Computed values

- bare W(110), inhibitor layer of pinacolborane (bound by HBpin → BC6H12O2* + ½ H2), 1.48 nm² cell: RPBE//r2SCAN+rVV10 (remark: r2SCAN+rVV10 missed its lab check on layers' densities and losses; its electronic state is in doubt; this form may be reached only by further steps) coverage-dependent reaction energy per added molecule (2.7 to 3.4 molecules per nm²) 6.40 eV